Task: estimate the ωB97M-V/SMD//B3LYP-D4 result for the aqueous SiH3-SnH3 + F⁻ reaction (Si–Sn cleavage, SiGeSn cluster model) (associative pathway, 3 additional explicit waters, etchant concentration 1 mol/L) (remark: this method missed its lab check; the change with temperature is unreliable).
Answer: activation free energy at 80 °C (largest rise from the reactants or any earlier minimum) 71.5 kJ mol⁻¹ and log10 of the reaction rate per bond in 1/s from the Eyring equation at 80 °C with 1 M etchant 2.3

Q: What does RPBE give for HCl adsorbed on bare RuAl(110) (coverage 1.00 per nm², intact) (remark: at best metastable, as a reacted form is lower in r2SCAN+rVV10)?
A: The shortest Cl-Ru bond length between adsorbate and surface is 2.77 angstrom.

Q: What does r²SCAN+rVV10 give for the reaction OH* → O* + H* (decomposition of an adsorbed fragment; the group's H moves to a surface N atom that is three or more bonds from its site, and its O atom bonds to a surface Ga atom that is two bonds from its site) at two bonded surface atoms (Ga-OH and N-H) on otherwise clean GaN(11-20) (lateral cell size 1.14 nm²) (remark: its k-points omit Γ, so the gap may be too wide)?
A: The vacuum-referenced highest occupied level of the unreacted slab is -6.11 eV and the slab LUMO energy relative to vacuum before the reaction step is -3.40 eV.

Q: What does DFT (r2SCAN) give for H_O (one H on an O site) in amorphous InGaZnO4 (q = -1, H–Zn = 1.58 Å, H–Ga = 1.96 Å, nearest O at 2.41 Å from H) (remark: a learned potential made the glass; this method's wavenumbers just missed their lab check)?
A: The highest harmonic vibrational frequency of H is 1717 cm⁻¹ and the QB(H) is -0.44 e.

Task: estimate the B2GP-PLYP-D3(BJ)//ωB97X-D3(BJ) result for InH(NH2) → In(NH2) + H (gas phase) (remark: not checked against measurements).
Answer: bond cleavage energy at 0 K 0.92 eV

Q: What does HISS give for V_O near the SiO2/Si(001) interface, model 3 (0.3 Å from interface 1 into the Si, bonded to 2 Si atoms) (remark: one site in one model; shallow levels aren't counted)?
A: The q for all EF within the Si band gap is 0.00 e.

Task: estimate the HSE06 on r²SCAN geometries result for c-Si (Fd-3m) containing 1.5×10²¹ B atoms per cm³ on lattice sites (3.12 at.%) (periodic dopants in the neutral charge state, lattice vectors of the r2SCAN-relaxed undoped host, spin-orbit effects omitted) (remark: this method missed its lab check).
Answer: optical m* for p-type carriers 0.392 m0 and unscreened plasma frequency 2.33 eV

Q: What does RPBE//rev-vdW-DF2 give for the elementary step OH_ad → H_ad + O_ad on the Rh(111) surface in the presence of 6.0 coadsorbed CH3C per nm² (lateral cell area: 1.01 nm²) (remark: not checked against measurements)?
A: The ΔrE for separately adsorbed species is -0.08 eV.

Task: estimate the ωB97M-V//ωB97X-D3(BJ) result for the gas-phase ion-pair dissociation e⁻ + OsOF → OsF⁺ + O⁻ + e⁻ (remark: not checked against measurements).
Answer: thermodynamic threshold energy at 0 K 13.34 eV

Q: What does rev-vdW-DF2//r²SCAN+rVV10 give for H2O/Si(100)-(2×1)-F (one F bonded to each dimer atom) (adsorbed without dissociation, 0.85/nm²) (remark: not checked against measurements)?
A: The adsorption energy E_ads (negative = exothermic) is -0.52 eV.

Q: What does ωB97M-V/SMD//B3LYP-D4 give for aqueous-phase Si–O bond scission by H3PO4 in the Si model cluster Si(SiH3)3-OH (extra explicit H2O: 3, etchant: 1 mol/L, pathway: direct, no adduct) (remark: this method missed its lab check)?
A: The G(reactant complex) − G(separated reactants) at 25 °C is 19.9 kJ mol⁻¹, the Gibbs energy of the transition state relative to the separated reactants (Si-O forms, Si-O breaks and H transfer, 25 °C) is 57.4 kJ/mol and the relative free energy of the product complex (PC) at 25 °C, with the sum of the isolated reactants set to zero is 7.8 kJ mol⁻¹.

Task: estimate the r²SCAN+rVV10//rev-vdW-DF2 result for the reaction CH3NH2* → CH2NH2* + H* on Al/Sc-terminated Al3Sc(111) (remark: not checked against measurements).
Answer: ΔrE for separately adsorbed species 0.09 eV

Q: What does hybrid DFT (HSE06) give for a gallium dangling bond back-bonded to three nitrogen atoms near the interface of SiO2 on polar GaN faces (0.7 Å into the GaN from interface 1, the Ga face, (0001), of GaN against SiO2, total charge 0, reaction: Ga-H + H′2 → Ga-H′ + HH′) (remark: one path at one site in one model; an end point may not be fully relaxed; more than one step, with one saddle converged; not checked against measurements)?
A: The transition-state energy relative to the isolated neutral passivated site and gas-phase H2 is 1.21 eV.

Q: What does optB88-vdW//rev-vdW-DF2 give for PH3 adsorbed at the Si-terminated (011) face of MnP-structured RhSi, with axes b < a < c (remark: the same calculation in rev-vdW-DF2 missed its lab check)?
A: The E_ads (negative if bound) is -1.08 eV.

Q: What does HSE06 band edges on the r²SCAN+rVV10 line-up give for the SrVO3(001)/wz-AlN(0001)/SrVO3(001) heterostructure in short circuit with SrO electrode termination at both interfaces (8 cation planes thick, cubic perovskite SrVO3 strained to fit the film, single domain) (remark: this method missed its lab check; an electrode reconstructed; an interface reacted; sensitive to spin; a band edge is near the Fermi level in r2SCAN+rVV10, so carriers may spill into the film)?
A: The n-type Schottky barrier with polarisation pointing away from the interface is 4.69 eV, the electron barrier Φe at the interface with positive bound polarization charge is 0.27 eV, the EF − EV at the interface that the polarisation points away from is 0.82 eV and the Φp (P pointing toward the interface) is 5.24 eV.

Task: estimate the r²SCAN+rVV10 result for one He atom in Al2O3 with an amorphous structure (at the diffusion-path bottleneck for a single cell, surrounding ring of 5 Al and 5 O, nearest atom of the undisturbed glass 1.76 Å from the centre, closest gas–glass pair He–Al at 1.86 Å) (remark: a learned potential made the glass).
Answer: length of the diffusive jump over the energy barrier 3.7 angstrom, greatest start-to-end displacement of an atom of the glass matrix in the activated hop 0.3 angstrom, saddle-point energy of that single hop relative to its higher-energy endpoint (lower-precision settings) 0.34 eV and single-jump Ea from the more stable side (coarser settings) 1.28 eV

Task: estimate the r²SCAN+rVV10 result for Al0.75Sc0.25N (wurtzite), Y content 16.7% of cation sites (unstressed, one Al28Sc12Y8N48 SQS, uniform polarity inversion across the flat-layer hexagonal state).
Answer: transition-state volume per cation 23.67 Å³, axial ratio c/a at the transition state 1.267 and computed energy gap (at the transition state) 1.77 eV

Task: estimate the LAK on r²SCAN geometries result for F-43m SiGe with [Sn_Ge] = 1.5×10²¹ cm⁻³ (6.25% of Ge sites) (ordered alloy, periodic dopants in charge state q = 0, undoped lattice parameters from r2SCAN, w/o SOC) (remark: the same calculation in HSE06 missed its lab check).
Answer: computed doping-induced change in the separation of the host-like conduction and valence band edges -0.043 eV

Q: What does r²SCAN+rVV10 give for one CH4 molecule in SiO2 (amorphous, ordinary density, from bond switching) (one amorphous cell, at its Si7O7 ring bottleneck, nearest atom 2.29 Å from the center in the gas-free matrix, minimum penetrant–matrix distance H–O 2.18 Å) (remark: not checked against measurements; the glass is a bond-switching model)?
A: The percolation barrier for permeation through the glass, measured from the free gas is 1.28 eV, the activation energy for diffusion, from the most stable site to the top of the easiest path through the glass is 1.59 eV and the ΔZPE (permeation barrier) is 0.14 eV.

Q: What does a mean-field microkinetic model on r²SCAN+rVV10//rev-vdW-DF2 (worse than guessing on published processes) give for thermal atomic layer deposition of NiAl on the Al/Ni-terminated NiAl(110) surface with Ni(PF3)4 followed by Al(N(CH3)2)3 and finally H2 (doses: 10 Pa for 2 s then 100 Pa for 10 s then 100 Pa for 10 s, with 5 s purges) (remark: this model missed its lab check; the cycles deposit an excess of the co-reactant's metal)?
A: The net Al loading per cycle at T = 400 °C is 16 atoms/nm² and the net Ni loading per cycle at T = 400 °C is 0.00 atoms/nm².

Task: estimate the PBEsol ΔSCF on r²SCAN+rVV10 geometries result for an Al atom (bonded to 2 C and Cl, and to N of the surface) of intact adsorbed AlMe2Cl on clean AlN(10-10) slab (surface coverage 1.08 nm⁻²) (remark: its lab check passed, but had no case like this; its calibration, in a metal, may not carry over; at best metastable, as a reacted form is lower).
Answer: aluminum 2p3/2 ionisation energy referred to the adsorbate-free surface's vacuum level after calibration against a single measured line 79.36 eV

Q: What does r²SCAN+rVV10 give for pyridine adsorbed on β-Si3N4(0001) with 6.0 F and 6.0 NH per nm² (adsorbed without dissociation, 0.67/nm²)?
A: The substrate deformation energy E_def,sub is 0.02 eV, the adsorbate distortion energy is 0.00 eV, the adsorbate-surface interaction energy E_int at the adsorbed geometry is -0.52 eV and the nonlocal correlation contribution to the adsorption energy (dispersion) is -0.26 eV.

Q: What does LAK on r²SCAN geometries give for an O atom (bonded to 3 In and 1 Ga; 3.58 Å from the defect) at interstitial H (charge -1; as a hydroxyl; nearest metals In at 2.7 Å, In at 2.8 Å, In at 2.9 Å, Ga at 2.9 Å and Ga at 2.9 Å) in amorphous In-Ga-Zn-O (In:Ga:Zn = 2:1:1) (remark: such values missed their lab check; a learned potential made the glass; metals trap two of the electrons, and in HSE06 such forms are almost never as stable as charge +1; includes a lasting rearrangement of the glass)?
A: The ¹⁷O quadrupole coupling C_Q (eQV_zz/h) is 1.93 MHz.

Task: estimate the rev-vdW-DF2 result for the elementary step CCHCHCCCH2CC* + O* → CCHCHCCCHCC* + OH* on Ir(211).
Answer: r(C···H) of the scissile bond in the transition structure 1.41 angstrom, H-O bond length in the transition state (forming bond) 1.20 angstrom, ν_imag of the transition state (magnitude, slab frozen) 1358 cm⁻¹, Bader charge on the adsorbate in the transition state (net) -1.56 e and ΔE_ZPE‡ for the forward reaction -0.13 eV